We ran DFT (PBEsol) on cubic ZrPt2Zn (space group Fm-3m) and found that its average DOS within approximately ±0.2 eV of the Fermi level is 0.502 states/eV per atom, its average vF is 6.707 10⁵ m/s, its Drude ħω_p (rms average over x, y and z) is 5.925 eV and its ρ × λ (directional average) is 9.538 10⁻¹⁶ Ω m².
We ran DFT (PBEsol) on cubic Co4Ti3Fe (space group Im-3m) and found that its frequency of the lowest Γ-point optical mode (negative values denote imaginary frequencies) is 63.70 1/cm.
When tetragonal MgPtNiZn (space group I-4m2) is calculated with PET-OMat-S (machine-learned potential), the elastic stiffness constant C44 is 78.70 GPa, the Hill-averaged Poisson ratio is 0.322, the polycrystalline longitudinal elastic wave velocity vl is 4.471 km/s, the aggregate shear-wave velocity VS is 2.292 km/s and the θD from the mean sound velocity is 316.3 K.
When BaRh2Sn (space group R-3m) (-1.5% uniaxial strain along [0001]) is calculated with hybrid DFT (HSE06), the frequency of the lowest Γ-point optical mode (negative values denote imaginary frequencies) is 60.29 1/cm.